Simulation summary

| formula | symmetry | method | remark | result |
|---|---|---|---|---|
| AsBeNa | #194 | r2SCAN meta-GGA | - | magnetic moment per atom 0.0 μB/atom |
| TiN on amorphous HfSiO4 | - | r2SCAN meta-GGA | a learned potential made the glass | vacuum work function of the electrode cleaved from the insulator 3.10 eV; work of adhesion Wad for rigid separation 1.85 J m-2 |
| Cmcm Pd3Te2(010) deposited on Fd-3m MgAl2O4(110) | - | r2SCAN+rVV10 | - | shortest nearest-neighbor distance across the interface 2.19 Å; dipole potential step across the interface 0.393 eV |
| Pnma CaZrO3(010)/P4/nmm Bi2OS2(001) stack | - | r2SCAN+rVV10 with HSE06 band edges | - | valence band offset of CaZrO3 with respect to Bi2OS2 -1.93 eV; conduction band offset of CaZrO3 with respect to Bi2OS2 2.76 eV |
| AlMn3Ni4 | #229 | r2SCAN meta-GGA | - | K0 157 GPa |
| P4_2/mnm MgF2(110)/R-3c Ba3W2O9(11-23) stack, lattice match 3 | - | r2SCAN+rVV10 with HSE06 band edges | - | valence band offset of MgF2 with respect to Ba3W2O9 -2.66 eV; conduction band offset of MgF2 with respect to Ba3W2O9 2.05 eV |
| Fd-3m MgAl2O4(100)/I4/mcm Ba3TiS5(001) stack | - | r2SCAN+rVV10 with HSE06 band edges | - | valence band offset of MgAl2O4 with respect to Ba3TiS5 -3.82 eV; conduction band offset of MgAl2O4 with respect to Ba3TiS5 1.25 eV |
| I4/mmm PbF4(001)/F-43m SiC(110) stack, lattice match 2 | - | r2SCAN+rVV10 with HSE06 band edges | - | valence band offset of PbF4 with respect to SiC -2.64 eV; conduction band offset of PbF4 with respect to SiC -1.10 eV |
| P-3m1 MgO2H2(0001) deposited on Pn-3m SiC2N4(111) | - | r2SCAN+rVV10 | - | ideal work of separation 0.585 J m-2; shortest nearest-neighbor distance across the interface 1.66 Å; dipole potential step across the interface -2.86 eV |
| Fm-3m MgO(100)/Pnnm RuP2(101) stack | - | r2SCAN+rVV10 with HSE06 band edges | - | valence band offset of MgO with respect to RuP2 -2.21 eV; conduction band offset of MgO with respect to RuP2 3.44 eV |
| Fm-3m Li2O(111)/Pnma SrZnO2(001) stack | - | r2SCAN+rVV10 with HSE06 band edges | - | valence band offset of Li2O with respect to SrZnO2 0.0789 eV; conduction band offset of Li2O with respect to SrZnO2 2.89 eV |